Formula & Symmetry & Functional & Result & lab value \\
\hline
Rb$_6$O(PO$_4$)Cl & F$\bar{4}$3m, No. 216 & r2SCAN shifted to the HSE06 gap & refractive index in the long-wavelength limit 1.59; electronic contribution to the dielectric constant 2.54; refractive index at a wavelength of 589 nm 1.63; constringence 18; direct absorption edge (α = 1 μm⁻¹) 3.11 eV; calculated onset energy in excess of the band gap E$_g$ 0.11 eV & - \\
(C4H10O2N)Cl·H2O & P1 & r2SCAN+rVV10 shifted to the HSE06 gap & refractive index in the long-wavelength limit 1.57; electronic contribution to the dielectric constant 2.48; refractive index at a wavelength of 589 nm 1.59; static electronic birefringence 0.065; Δn(589 nm) 0.067; constringence 62 & - \\
IrP3O9 & Cc & r2SCAN shifted to the HSE06 gap & refractive index in the long-wavelength limit 1.72; electronic contribution to the dielectric constant 2.95; refractive index at a wavelength of 589 nm 1.74; static electronic birefringence 0.040; Δn(589 nm) 0.045; constringence 48 & - \\
C$_{26}$H$_{12}$N$_4$S$_2$ & P$\bar{1}$, No. 2 & r2SCAN+rVV10 shifted to the HSE06 gap & refractive index in the long-wavelength limit 2.37; electronic contribution to the dielectric constant 5.61; static electronic birefringence 0.996; Δn(589 nm) 2.994; direct absorption edge (α = 1 μm⁻¹) 1.04 eV; calculated onset energy in excess of the band gap E$_g$ 0.03 eV & - \\
TlErS$_2$ & R$\bar{3}$m, No. 166 & r2SCAN+rVV10 shifted to the HSE06 gap & refractive index in the long-wavelength limit 2.60; electronic contribution to the dielectric constant 6.75; refractive index at a wavelength of 589 nm 2.78; static electronic birefringence 0.093; Δn(589 nm) 0.117; direct absorption edge (α = 1 μm⁻¹) 3.27 eV & - \\
K2VH2F8 & P21/c & r2SCAN+U shifted to the HSE06 gap & refractive index in the long-wavelength limit 1.45; electronic contribution to the dielectric constant 2.10; refractive index at a wavelength of 589 nm 1.46; static electronic birefringence 0.046; Δn(589 nm) 0.050; constringence 54 & - \\
Ba$_3$(BO$_3$)P & P6$_3$/mmc, No. 194 & r2SCAN shifted to the HSE06 gap & refractive index in the long-wavelength limit 2.18; electronic contribution to the dielectric constant 4.75; refractive index at a wavelength of 589 nm 2.36; static electronic birefringence 0.019; Δn(589 nm) 0.024; direct absorption edge (α = 1 μm⁻¹) 2.64 eV & - \\
Ba$_3$CdRe$_2$O$_9$ & P$\bar{3}$m1, No. 164 & r2SCAN shifted to the HSE06 gap & refractive index in the long-wavelength limit 3.07; electronic contribution to the dielectric constant 9.44; static electronic birefringence 1.298; Δn(589 nm) 1.388; direct absorption edge (α = 1 μm⁻¹) 1.34 eV; calculated onset energy in excess of the band gap E$_g$ 0.09 eV & - \\
GaO (gallium monoxide) & Imm2, No. 44 & r2SCAN shifted to the HSE06 gap & refractive index in the long-wavelength limit 1.97; electronic contribution to the dielectric constant 3.87; refractive index at a wavelength of 589 nm 2.05; static electronic birefringence 0.186; Δn(589 nm) 0.260; constringence 14 & - \\
ZnH$_2$Se$_2$O$_8$ & P2$_1$/c, No. 14 & r2SCAN shifted to the HSE06 gap & refractive index in the long-wavelength limit 1.70; electronic contribution to the dielectric constant 2.91; refractive index at a wavelength of 589 nm 1.73; static electronic birefringence 0.046; Δn(589 nm) 0.048; constringence 49 & - \\
skutterudite Co$_2$Sn$_3$Se$_3$ & - & r2SCAN shifted to the HSE06 gap & refractive index in the long-wavelength limit 4.04; electronic contribution to the dielectric constant 16.3; refractive index at a wavelength of 589 nm 5.19; static electronic birefringence 0.068; Δn(589 nm) 0.231; direct absorption edge (α = 1 μm⁻¹) 1.23 eV & - \\
Rb$_2$CuPu$_3$O$_{12}$ & P$\bar{1}$, No. 2 & r2SCAN shifted to the HSE06 gap & refractive index in the long-wavelength limit 2.16; electronic contribution to the dielectric constant 4.65; refractive index at a wavelength of 589 nm 2.34; static electronic birefringence 0.206; Δn(589 nm) 0.345; direct absorption edge (α = 1 μm⁻¹) 2.48 eV & - \\
Ca2SnRuO6 & P21/c & r2SCAN shifted to the HSE06 gap & refractive index in the long-wavelength limit 2.25; electronic contribution to the dielectric constant 5.08; refractive index at a wavelength of 589 nm 2.95; static electronic birefringence 0.095; Δn(589 nm) 1.120; direct absorption edge (α = 1 μm⁻¹) 2.04 eV & - \\
Pb$_7$Br$_2$F$_{12}$ & P$\bar{6}$, No. 174 & r2SCAN shifted to the HSE06 gap + spin-orbit coupling & refractive index in the long-wavelength limit 2.01; electronic contribution to the dielectric constant 4.05; refractive index at a wavelength of 589 nm 2.07; static electronic birefringence 0.040; Δn(589 nm) 0.047; constringence 24 & - \\
C$_{14}$H$_{22}$N$_8$O$_{12}$ & P$\bar{1}$, No. 2 & r2SCAN+rVV10 shifted to the HSE06 gap & refractive index in the long-wavelength limit 1.70; electronic contribution to the dielectric constant 2.89; refractive index at a wavelength of 589 nm 1.73; static electronic birefringence 0.272; Δn(589 nm) 0.293; constringence 35 & - \\
manganese metagermanate ilmenite & - & r2SCAN+U shifted to the HSE06 gap & refractive index in the long-wavelength limit 1.93; electronic contribution to the dielectric constant 3.73; refractive index at a wavelength of 589 nm 1.97; static electronic birefringence 0.020; Δn(589 nm) 0.020; constringence 40 & MnGeO3 (orthopyroxene (enstatite type), Pbca): refractive index = 1.826 (single crystal, at 589 nm, least principal value) \\
NbO(PO$_4$) (niobyl phosphate) & P4/n, No. 85 & r2SCAN shifted to the HSE06 gap & refractive index in the long-wavelength limit 1.93; electronic contribution to the dielectric constant 3.71; refractive index at a wavelength of 589 nm 1.97; static electronic birefringence 0.096; Δn(589 nm) 0.099; constringence 32 & - \\
BiRh(SeO$_3$)$_3$ & P2$_1$2$_1$2$_1$, No. 19 & r2SCAN shifted to the HSE06 gap & refractive index in the long-wavelength limit 2.05; electronic contribution to the dielectric constant 4.20; refractive index at a wavelength of 589 nm 2.11; static electronic birefringence 0.050; Δn(589 nm) 0.057; constringence 24 & - \\
KLiVF$_6$ & C2, No. 5 & r2SCAN+U shifted to the HSE06 gap & refractive index in the long-wavelength limit 1.47; electronic contribution to the dielectric constant 2.16; refractive index at a wavelength of 589 nm 1.48; static electronic birefringence 0.018; Δn(589 nm) 0.019; constringence 47 & - \\
PbU$_4$O$_{12}$ & C2/m, No. 12 & r2SCAN+U shifted to the HSE06 gap & refractive index in the long-wavelength limit 2.12; electronic contribution to the dielectric constant 4.49; refractive index at a wavelength of 589 nm 2.19; static electronic birefringence 0.027; Δn(589 nm) 0.023; constringence 21 & - \\
sarcopside-type Ni3(PO4)2 & P21/c & r2SCAN+U shifted to the HSE06 gap & refractive index in the long-wavelength limit 1.76; electronic contribution to the dielectric constant 3.09; refractive index at a wavelength of 589 nm 1.78; static electronic birefringence 0.063; Δn(589 nm) 0.068; constringence 52 & - \\
MnTiSe$_3$ & P2$_1$/m, No. 11 & r2SCAN+rVV10 shifted to the HSE06 gap & refractive index in the long-wavelength limit 3.53; electronic contribution to the dielectric constant 12.5; refractive index at a wavelength of 589 nm 4.20; static electronic birefringence 0.623; Δn(589 nm) 0.924; direct absorption edge (α = 1 μm⁻¹) 1.14 eV & - \\
C$_8$H$_{12}$N$_2$O$_4$S$_2$Zn & P2$_1$, No. 4 & r2SCAN+rVV10 shifted to the HSE06 gap & refractive index in the long-wavelength limit 1.72; electronic contribution to the dielectric constant 2.95; refractive index at a wavelength of 589 nm 1.74; static electronic birefringence 0.071; Δn(589 nm) 0.075; constringence 48 & - \\
BaAg2SiTeSe3 & Cm & r2SCAN+rVV10 shifted to the HSE06 gap & refractive index in the long-wavelength limit 2.63; electronic contribution to the dielectric constant 6.94; refractive index at a wavelength of 589 nm 2.91; static electronic birefringence 0.238; Δn(589 nm) 0.320; direct absorption edge (α = 1 μm⁻¹) 2.36 eV & - \\